H₂O(a) → OH(a) + H(a) on Si-terminated Mo₃Si(110) predosed to a coverage of 17.7 O atoms/nm², 1.35 nm² cell by rev-vdW-DF2 (remark: this method missed its lab check on clean surfaces' barriers; the layer has a lower arrangement that the search missed; the barrier may be far too high, as the path may not begin at the reactant's lowest pose; the surface itself rearranges; counts from the reactant's rearranged layer; the top may be too high, as its layer is in a higher form than the reactant's; may include a further rebuilding of the surface; only an estimate, as no saddle converged) → transition-state energy relative to the gas-phase reactant 0.86 eV, ETS(covered) − ETS(clean), both relative to the gas phase 0.55 eV
the reaction Rh(acac)(cod)* → Rh(cyclo[CH2CH2CHCHCH2CHCHCH])(acac)* + H* on Rh(211) precovered with 5.6 Al per nm², 1.78 nm² cell, acac: acetylacetonate, cod: 1,5-cyclooctadiene by RPBE//rev-vdW-DF2 → transition-state energy relative to the gas-phase reactant 1.40 eV
reaction Mo(CH2CHCH2)Cp(CO)2* → Mo(CH2CHCH2)Cp(CO)* + CO* on Mo(321) precovered with 10.8 O per nm², 1.67 nm² cell by r2SCAN+rVV10//rev-vdW-DF2 (remark: the same calculation in rev-vdW-DF2 missed its lab check on clean surfaces' barriers; the barrier may be far too high, as the path may not begin at the reactant's lowest pose; the saddle has no imaginary mode on a rigid slab) → transition-state energy relative to the gas-phase reactant 0.10 eV
SiH₂Cl₂(a) → SiH₂Cl(a) + Cl(a) on Si-terminated TaSi₂(101̄2) predosed to a coverage of 15.7 F atoms/nm², 1.53 nm² cell by rev-vdW-DF2 (remark: this method missed its lab check on clean surfaces' barriers; the layer has a lower arrangement that the search missed; the surface itself rearranges; counts from the reactant's rearranged layer; the top may be too high, as its layer is in a higher form than the reactant's; the search may have missed a lower arrangement of the layer; may include a further rebuilding of the surface) → transition-state energy relative to the gas-phase reactant 2.65 eV
MoI₄* dissociation into MoI₃* and I* on the Si-terminated (112) surface of tetragonal MoSi₂ with 7.3 preadsorbed H atoms per nm², 1.24 nm² cell by r2SCAN+rVV10//rev-vdW-DF2 (remark: the same calculation in rev-vdW-DF2 missed its lab check on clean surfaces' barriers; the surface itself rearranges; the layer rearranges into a higher form than its reference, and a lower one may exist) → transition-state energy relative to the gas-phase reactant -1.79 eV
reaction Ru(CH2CHCH2)2(cod)* → Ru(CH2CHCH2)(CH2CHCH)(cod)* + H* on Ru(0001) precovered with 10.1 H per nm², 1.59 nm² cell, cod: 1,5-cyclooctadiene by r2SCAN+rVV10//rev-vdW-DF2 (remark: the same calculation in rev-vdW-DF2 missed its lab check on clean surfaces' barriers; the search may have missed a lower arrangement of the layer; the barrier may be too low, as DFT didn't follow the whole path; any barrier to entering the layer is left out) → transition-state energy relative to the gas-phase reactant -1.33 eV
(CH₃)₂NNH₂(ad) → CH₃N(CH₂)NH₂(ad) + H(ad) on Cp/Ir(111) (Cp precoverage 1.9 × 10¹⁴ cm⁻²), 1.61 nm² cell by rev-vdW-DF2 (remark: this method missed its lab check on clean surfaces' barriers; the layer has a lower arrangement that the search missed; any barrier to entering the layer is left out) → transition-state energy relative to the gas-phase reactant -0.57 eV
reaction Ti(CH3)Cl3* → Ti(CH3)Cl2* + Cl* on Al-terminated γ-TiAl(110) precovered with 17.5 Al per nm², 1.37 nm² cell by RPBE//rev-vdW-DF2 (remark: DFT didn't follow the whole path) → transition-state energy relative to the gas-phase reactant 0.38 eV
the reaction Ni(iPr-dad)2* → Ni(CH3CH(CH3)NCHCHNC(CH3)CH3)(iPr-dad)* + H* on Ni/Si-terminated NiSi(111) precovered with 3.9 CH3 per nm², 1.54 nm² cell, iPr-dad: 1,4-diisopropyl-1,4-diazabutadiene by rev-vdW-DF2 (remark: this method missed its lab check on clean surfaces' barriers; any barrier to entering the layer is left out) → transition-state energy relative to the gas-phase reactant -0.22 eV
SiH₂I₂(a) → SiH₂I(a) + I(a) on Si-terminated CoSi₂(111) predosed to a coverage of 5.4 Co atoms/nm², 1.12 nm² cell by r2SCAN+rVV10//rev-vdW-DF2 (remark: the same calculation in rev-vdW-DF2 missed its lab check on clean surfaces' barriers; the saddle has no imaginary mode on a rigid slab; may include the slab's own magnetism; the barrier may be too low, as DFT didn't follow the whole path; an earlier saddle may be higher) → transition-state energy relative to the gas-phase reactant -2.57 eV
the reaction Ru(tmm)(CO)3* → Ru(CO)3* + tmm* on Al-terminated RuAl(100) precovered with 14.9 Al per nm², 1.61 nm² cell, tmm: trimethylenemethane by RPBE//rev-vdW-DF2 (remark: the barrier may be far too high, as the path may not begin at the reactant's lowest pose; the surface itself rearranges; the layer is metastable; the path may rise further; only an estimate, as no saddle converged) → transition-state energy relative to the gas-phase reactant 1.15 eV
reaction HCl* → Cl* + H* on Ni-terminated δ-Ni2Si(100) (axes b < a < c) precovered with 5.7 Cl per nm², 1.05 nm² cell by rev-vdW-DF2 (remark: this method missed its lab check on clean surfaces' barriers; any barrier to entering the layer is left out) → transition-state energy relative to the gas-phase reactant -0.40 eV
reaction AlI₃* → AlI₂* + I* on Al-terminated Al₃Ta(110) precovered with 8.6 CH₃O per nm², 1.4 nm² cell by optB88-vdW//rev-vdW-DF2 (remark: the same calculation in rev-vdW-DF2 missed its lab check on clean surfaces' barriers; the layer has a lower arrangement that the search missed; the surface itself rearranges; only an estimate, as no saddle converged) → transition-state energy relative to the gas-phase reactant -0.15 eV
reaction HCl* → Cl* + H* on Si-terminated MnP-type RhSi(011) (axes b < a < c) precovered with 15.2 F per nm², 1.58 nm² cell by RPBE//rev-vdW-DF2 (remark: the layer has a lower arrangement that the search missed; the surface itself rearranges; the layer rearranges into a lower form than its reference; may include a further rebuilding of the surface; the layer is metastable; only an estimate, as no saddle converged; a reactant or product has no intact minimum) → transition-state energy relative to the gas-phase reactant 1.11 eV, ETS(covered) − ETS(clean), both relative to the gas phase 0.97 eV
AlH(CH₃)₂(ad) → Al(CH₃)₂(ad) + H(ad) on Al/Ni-terminated NiAl(110) precovered with CH₃ at 7.5 × 10¹⁴ cm⁻², 0.94 nm² cell by rev-vdW-DF2 (remark: this method missed its lab check on clean surfaces' barriers; the layer has a lower arrangement that the search missed; counts from the reactant's rearranged layer; the top may be too high, as its layer is in a higher form than the reactant's) → transition-state energy relative to the gas-phase reactant -0.81 eV, ETS(covered) − ETS(clean), both relative to the gas phase 0.91 eV
reaction AlI3* → AlI2* + I* on Al-terminated θ-CuAl2(001) precovered with 2.2 Me-amd per nm², 1.83 nm² cell, Me-amd: N,N'-dimethylacetamidinate by r2SCAN+rVV10//rev-vdW-DF2 (remark: the same calculation in rev-vdW-DF2 missed its lab check on clean surfaces' barriers; the layer has a lower arrangement that the search missed; the layer rearranges into a higher form than its reference, and a lower one may exist) → transition-state energy relative to the gas-phase reactant -2.21 eV